Calculated properties

According to r2SCAN+U+rVV10, Ba8Ti6O19(O2) in P4/nmm has a calculated bandgap of 2.12 eV.